DFT results

We ran HSE06 on the (0 0 1) face of BaTiO3 (barium titanate) (C2/c, no. 15) (slab thickness = 5.9 Å) and found that its computed smallest direct gap is 5.008 eV. When bulk BaTiO3 (P4mm) is measured, the smallest direct gap is 3.05 eV (298 K, optical absorption).
When the (0 1 0) face of HgBa2AsSb (P2_1/m, no. 11) (slab thickness = 4.7 Å) is calculated with HSE06, the computed smallest direct gap is 1.781 eV.
We ran HSE06 on the (1 0 0) face of CoCeGeH (P4/nmm, no. 129) (slab thickness = 9.9 Å) and found that its computed smallest direct gap is 0.226 eV.
When the (11-20) face of PbLaSbO6 (P312, no. 149) (slab thickness = 5.5 Å) is calculated with HSE06, the computed smallest direct gap is 3.128 eV.
When a (11-20)-cut slab of TlLi2AsI6 (around 11 Å in thickness, indices relative to the ordered structure's axes) is calculated with PBEsol, the computed smallest direct gap is 1.680 eV.
When the (1 0 0) face of ordered Cd0.2Zn0.8O (I-4, no. 82) (slab thickness = 3.7 Å) is calculated with HSE06, the computed smallest direct gap is 2.772 eV.
When the (001) surface of Cs2PbCl2Br2 (I4/mmm) (8.9 Å film) is calculated with HISS+SOC, the computed smallest direct gap is 2.594 eV.
When Ga2InBAs4 (Cm, no. 8) is calculated with HSE06, the computed smallest direct gap is 0.660 eV.
When the (1 0 1) face of Sc2Sr2BaO6 (I4/mmm, no. 139) (slab thickness = 8.0 Å) is calculated with HSE06, the computed smallest direct gap is 4.304 eV.
When the (1 1 0) face of ZrMgN2 (I4_1/amd, no. 141) (slab thickness = 4.7 Å) is calculated with HISS, the computed smallest direct gap is 1.643 eV.
When the (11-20) surface of NaF3 (R-3m) (5.6 Å film) is calculated with HSE06, the computed smallest direct gap is 4.237 eV.
We ran HISS on Nb2ZrBaO8 (P-3m1, no. 164) and found that its computed smallest direct gap is 6.560 eV.
When the (0 1 0) face of HgK2Te2 (C2/m, no. 12) (slab thickness = 7.0 Å) is calculated with r2SCAN, the computed smallest direct gap is 2.267 eV.
We ran MS-B86bl on a two-dimensional structure of InAt3 (C2/m, no. 12) (2-layer) and found that its computed smallest direct gap is 1.565 eV.
When the (0 1 0) face of Tl2MgCl4 (C2/m, no. 12) (slab thickness = 9.5 Å) is calculated with MS0, the computed smallest direct gap is 3.910 eV.
When the (1 0 0) face of AgNaF2 (C2/m, no. 12) (slab thickness = 5.4 Å) is calculated with PBEsol, the computed smallest direct gap is 2.679 eV.